compound & symmetry & method & computed VBM–CBM gap [eV] & measured \\
\hline
SnONH & R3m, no. 160 & HSE06+D3 & 3.58 & - \\
Ag$_3$SbS$_4$ & Pmn2$_1$, no. 31 & HSE06 & 1.33 & - \\
Al$_2$ZnTe$_4$ & Pc, no. 7 & HSE06 & 2.52 & - \\
Ga$_3$ZnCdAs$_3$S$_2$ & Pmn2$_1$, no. 31 & HSE06 & 1.31 & - \\
Hg$_2$Mg$_4$Si & P4/mmm, no. 123 & r²SCAN & 0.00 & - \\
As2S3 & C2 & DD-r2SCANH with spin-orbit coupling & 2.25 & As2S3 (phase not stated): band gap = 2.44 eV \\
SrO$_2$ & Pa-3, no. 205 & r²SCAN & 3.67 & - \\
AlAsO$_4$ & I4$_1$md, no. 109 & DD-r2SCANH with spin-orbit coupling & 4.12 & - \\
In2ClF2 & I4/mmm & r2SCAN+rVV10 & 0.00 & - \\
Ba$_3$LaB$_3$O$_9$ & R-3, no. 148 & PBE0 & 6.83 & - \\
Mg4P6N12Te & P63mc & HSE06 & 4.94 & - \\
Mn$_4$Si$_7$ & P-4c2, no. 116 & r²SCAN & 1.00 & band gap = 0.6 eV (from intrinsic conduction above 500 C, compositions MnSi1.73 to MnSi1.75) \\